monoclinic GaCdCuS₃ (Cm, No. 8) | HSE06+SOC | Seebeck coefficient at zero doping and 900 K with 1/τ(E) ∝ DOS(E) -774 uV/K
rhombohedral ScBi₃S₆ (R3̄, No. 148) | r2SCAN+SOC (remark: The undoped crystal's own electrons and holes change the coefficient by 10 μV/K or more up to 10¹⁸ per cm³ at 900 K, and the second set's often at heavier doping and lower temperature too. Those values hang on the gap, and on giving electrons and holes the same relaxation time. r2SCAN usually makes a gap too narrow. HSE06 gives these bands a gap of 1.78 eV) | Seebeck coefficient at zero doping and 900 K with 1/τ(E) ∝ DOS(E) -321 uV/K